Simulation summary

According to transition-state theory on optB88-vdW//r2SCAN+rVV10, tetrakis(dimethylamido)hafnium adsorbed on a full inhibitor layer of acetic acid (bound by AcOH → C2H3O* + O* + ½ H2; 3.9 per nm²), less one molecule per cell, on clean Mo(110) surface (1.54 nm² cell) (remark: not checked against measurements; with estimated vibrations) has a Arrhenius activation energy of molecular desorption (250 °C) of 1.76 eV, a log10 of the rate constant of molecular desorption in s⁻¹ (150 °C) of 2.1, a log10 of the rate constant of molecular desorption in s⁻¹ (250 °C) of 6.1 and a log10 of the rate constant of molecular desorption in s⁻¹ (350 °C) of 8.8.

At the transition-state theory on rev-vdW-DF2//r2SCAN+rVV10 level, acetic acid adsorbed on native-oxide model for ruthenium consisting of a disordered RuO2 layer on Ru(0001) with 3.8 OH per square nanometre (1.57 nm² cell) (remark: not checked against measurements; its electronic state is in doubt; one patch of a glass that a learned potential made) shows a Arrhenius activation energy of molecular desorption (250 °C) of 1.14 eV, a log10 of the rate constant of molecular desorption in s⁻¹ (150 °C) of 4.1, a log10 of the rate constant of molecular desorption in s⁻¹ (250 °C) of 6.7, a log10 of the rate constant of molecular desorption in s⁻¹ (350 °C) of 8.5 and a log10 of the rate constant of molecular desorption in s⁻¹ (450 °C) of 9.7.

At the transition-state theory on HSE06-D3(BJ)//r2SCAN+rVV10 level, dicarbonyl(methylcyclopentadienyl)(nitrosyl)molybdenum adsorbed on a full inhibitor layer of acetic acid (bound by AcOH + NH2* → C2H3O2* + NH3; 4.3 per nm²) on a-Si3N4 surface bearing 4.3 NH2 groups and 4.3 NH groups per nm² (1.16 nm² cell) (remark: not checked against measurements; one patch of a glass that a learned potential made; the slab has a lower form; with estimated vibrations) shows a Arrhenius activation energy of molecular desorption (250 °C) of 0.76 eV, a log10 of the rate constant of molecular desorption in s⁻¹ (150 °C) of 8.8, a log10 of the rate constant of molecular desorption in s⁻¹ (250 °C) of 10.6 and a log10 of the rate constant of molecular desorption in s⁻¹ (350 °C) of 11.7.

At the transition-state theory on rev-vdW-DF2//r2SCAN+rVV10 level, bis(ethylcyclopentadienyl)ruthenium adsorbed on a full inhibitor layer of acetic acid (bound by AcOH + OH* → C2H3O2* + H2O; 5.4 per nm²) on amorphous Al2O3 with 7.2×10¹⁴ OH/cm² (1.11 nm² cell) (remark: not checked against measurements; crowded by its periodic images; one patch of a glass that a learned potential made; the reference layer relaxed to a lower form; the slab has a lower form; with estimated vibrations) shows a Arrhenius activation energy of molecular desorption (250 °C) of 0.62 eV, a log10 of the rate constant of molecular desorption in s⁻¹ (150 °C) of 10.8 and a log10 of the rate constant of molecular desorption in s⁻¹ (250 °C) of 12.3.

At the transition-state theory on optB88-vdW//r2SCAN+rVV10 level, isopropoxodimethylaluminium adsorbed on a full inhibitor layer of acetylacetone (enol) (bound by Hacac → C5H7O2* + ½ H2; 2.7 per nm²) on clean W(110) surface (1.48 nm² cell) (remark: not checked against measurements; with estimated vibrations) shows a Arrhenius activation energy of molecular desorption (250 °C) of 0.59 eV, a log10 of the rate constant of molecular desorption in s⁻¹ (150 °C) of 10.5, a log10 of the rate constant of molecular desorption in s⁻¹ (250 °C) of 11.9 and a log10 of the rate constant of molecular desorption in s⁻¹ (350 °C) of 12.8.

At the transition-state theory on ωB97M-V//r2SCAN+rVV10 level, dichlorobis(cyclopentadienyl)hafnium adsorbed on a full inhibitor layer of bis(dimethylamino)dimethylsilane (bound by SiMe2(NMe2)2 + H* → SiC4H12N* + C2H7N; 2.1 per nm²), less one molecule per cell, on amorphous SiO2 with 4.1×10¹⁴ OH/cm² (1.45 nm² cell) (remark: not checked against measurements; one patch of a glass that a learned potential made; the reference layer relaxed to a lower form; the slab has a lower form; with estimated vibrations) shows a Arrhenius activation energy of molecular desorption (250 °C) of 0.87 eV, a log10 of the rate constant of molecular desorption in s⁻¹ (150 °C) of 7.3, a log10 of the rate constant of molecular desorption in s⁻¹ (250 °C) of 9.3 and a log10 of the rate constant of molecular desorption in s⁻¹ (350 °C) of 10.6.

At the transition-state theory on optB88-vdW//r2SCAN+rVV10 level, bis(cyclopentadienyl)dihydridomolybdenum adsorbed on native oxide of molybdenum, modeled as amorphous MoO3 with 4.1 OH per nm² (1.46 nm² cell) (remark: not checked against measurements; one patch of a glass that a learned potential made) shows a Arrhenius activation energy of molecular desorption (250 °C) of 1.84 eV, a log10 of the rate constant of molecular desorption in s⁻¹ (150 °C) of -3.3, a log10 of the rate constant of molecular desorption in s⁻¹ (250 °C) of 0.9, a log10 of the rate constant of molecular desorption in s⁻¹ (350 °C) of 3.7 and a log10 of the rate constant of molecular desorption in s⁻¹ (450 °C) of 5.8.

At the transition-state theory on optB88-vdW//r2SCAN+rVV10 level, H2O adsorbed on a full inhibitor layer of butylphosphonic acid (bound by BuPO3H2 + OH* → PC4H10O3* + H2O; 4.7 per nm²) on amorphous Ta2O5 with 4.7×10¹⁴ OH/cm² (1.27 nm² cell) (remark: r2SCAN+rVV10 missed its lab check on layers' densities and losses; one patch of a glass that a learned potential made; the reference surface relaxed to a lower form; the slab has a lower form) shows a Arrhenius activation energy of molecular desorption (250 °C) of 0.55 eV, a log10 of the rate constant of molecular desorption in s⁻¹ (150 °C) of 9.4, a log10 of the rate constant of molecular desorption in s⁻¹ (250 °C) of 10.6, a log10 of the rate constant of molecular desorption in s⁻¹ (350 °C) of 11.5 and a log10 of the rate constant of molecular desorption in s⁻¹ (450 °C) of 12.1.

At the transition-state theory on rev-vdW-DF2//r2SCAN+rVV10 level, tetrakis(dimethylamido)hafnium adsorbed on a full inhibitor layer of butylamine (bound by BuNH2 + OH* → C4H10N* + H2O; 4.2 per nm²), less one molecule per cell, on amorphous HfO2 with 6.7×10¹⁴ OH/cm² (1.19 nm² cell) (remark: not checked against measurements; one patch of a glass that a learned potential made; the adsorbed precursor has a lower state, perhaps behind a barrier; with estimated vibrations) shows a Arrhenius activation energy of molecular desorption (250 °C) of 0.64 eV, a log10 of the rate constant of molecular desorption in s⁻¹ (150 °C) of 11.4 and a log10 of the rate constant of molecular desorption in s⁻¹ (250 °C) of 12.9.

According to transition-state theory on rev-vdW-DF2//r2SCAN+rVV10, isopropoxodimethylaluminium adsorbed on a full inhibitor layer of (dimethylamino)trimethylsilane (bound by SiMe3(NMe2) → SiC5H14N* + ½ H2; 1.9 per nm²), less one molecule per cell, on clean Ru(0001) surface (1.57 nm² cell) (remark: not checked against measurements; with estimated vibrations) has a Arrhenius activation energy of molecular desorption (250 °C) of 1.84 eV, a log10 of the rate constant of molecular desorption in s⁻¹ (150 °C) of -2.3, a log10 of the rate constant of molecular desorption in s⁻¹ (250 °C) of 1.9 and a log10 of the rate constant of molecular desorption in s⁻¹ (350 °C) of 4.7.

At the transition-state theory on optB88-vdW//r2SCAN+rVV10 level, bis(ethylbenzene)molybdenum adsorbed on a full inhibitor layer of ethanol (bound by EtOH → C2H5O* + ½ H2; 6.7 per nm²), less one molecule per cell, on clean TiN(100) surface (1.78 nm² cell) (remark: not checked against measurements; with estimated vibrations) shows a Arrhenius activation energy of molecular desorption (250 °C) of 0.97 eV, a log10 of the rate constant of molecular desorption in s⁻¹ (150 °C) of 6.9, a log10 of the rate constant of molecular desorption in s⁻¹ (250 °C) of 9.1 and a log10 of the rate constant of molecular desorption in s⁻¹ (350 °C) of 10.6.

At the transition-state theory on optB88-vdW//r2SCAN+rVV10 level, bis(cyclopentadienyl)ruthenium adsorbed on a full inhibitor layer of 3-hexyne (bound by hexyne → C6H9* + ½ H2; 2.7 per nm²) on clean Cu(111) surface (1.48 nm² cell) (remark: not checked against measurements; with estimated vibrations) shows a Arrhenius activation energy of molecular desorption (250 °C) of 0.59 eV, a log10 of the rate constant of molecular desorption in s⁻¹ (150 °C) of 9.3, a log10 of the rate constant of molecular desorption in s⁻¹ (250 °C) of 10.6 and a log10 of the rate constant of molecular desorption in s⁻¹ (350 °C) of 11.5.

According to transition-state theory on HSE06-D3(BJ)//r2SCAN+rVV10, AsH3 adsorbed on clean p(2×2)-reconstructed Ge(100) surface with asymmetric dimers (1.28 nm² cell) (remark: not checked against measurements) has a Arrhenius activation energy of molecular desorption (250 °C) of 0.85 eV, a log10 of the rate constant of molecular desorption in s⁻¹ (150 °C) of 5.0, a log10 of the rate constant of molecular desorption in s⁻¹ (250 °C) of 7.0, a log10 of the rate constant of molecular desorption in s⁻¹ (350 °C) of 8.3 and a log10 of the rate constant of molecular desorption in s⁻¹ (450 °C) of 9.2.

According to transition-state theory on r2SCAN+rVV10, MoCl5 adsorbed on a full inhibitor layer of acetic acid (bound by AcOH → C2H3O2* + ½ H2; 6.8 per nm²), less one molecule per cell, on clean Co(0001) surface (1.47 nm² cell) (remark: not checked against measurements; it binds more strongly between the inhibitors; the adsorbed precursor is ionized, so this holds only at about one per cell; with estimated vibrations) has a Arrhenius activation energy of molecular desorption (400 °C) of 1.77 eV, a log10 of the prefactor of molecular desorption in s⁻¹ (400 °C) of 16.8, a log10 of the rate constant of molecular desorption in s⁻¹ (250 °C) of -0.2, a log10 of the rate constant of molecular desorption in s⁻¹ (400 °C) of 3.6 and a log10 of the rate constant of molecular desorption in s⁻¹ (550 °C) of 6.0.

At the transition-state theory on optB88-vdW//r2SCAN+rVV10 level, (dimethylamino)trimethylsilane adsorbed on hexagonal La2O3(0001) surface with a hydroxyl density of 10.0 OH/nm² (1.20 nm² cell) (remark: not checked against measurements; the slab has a lower form; the surface has many forms, and lower ones may exist) shows a Arrhenius activation energy of molecular desorption (250 °C) of 0.77 eV, a log10 of the rate constant of molecular desorption in s⁻¹ (150 °C) of 8.8, a log10 of the rate constant of molecular desorption in s⁻¹ (250 °C) of 10.6, a log10 of the rate constant of molecular desorption in s⁻¹ (350 °C) of 11.7 and a log10 of the rate constant of molecular desorption in s⁻¹ (450 °C) of 12.6.

At the transition-state theory on r2SCAN+rVV10 level, aniline adsorbed on bare NiSi(010) surface, indexed in Pnma with b as the shortest axis (1.13 nm² cell) (remark: not checked against measurements; the slab has a lower form) shows a Arrhenius activation energy of molecular desorption (250 °C) of 2.25 eV, a log10 of the prefactor of molecular desorption in s⁻¹ (250 °C) of 20.1, a log10 of the rate constant of molecular desorption in s⁻¹ (150 °C) of -6.7, a log10 of the rate constant of molecular desorption in s⁻¹ (250 °C) of -1.5, a log10 of the rate constant of molecular desorption in s⁻¹ (350 °C) of 1.9 and a log10 of the rate constant of molecular desorption in s⁻¹ (450 °C) of 4.4.

According to transition-state theory on rev-vdW-DF2//r2SCAN+rVV10, Si2H6 adsorbed on bare Si(100), with buckled dimers (p(2×2)) (1.18 nm² cell) (remark: this method missed its lab check on desorption) has a Arrhenius activation energy of molecular desorption (250 °C) of 0.51 eV, a log10 of the rate constant of molecular desorption in s⁻¹ (150 °C) of 9.7, a log10 of the rate constant of molecular desorption in s⁻¹ (250 °C) of 10.9, a log10 of the rate constant of molecular desorption in s⁻¹ (350 °C) of 11.6 and a log10 of the rate constant of molecular desorption in s⁻¹ (450 °C) of 12.2.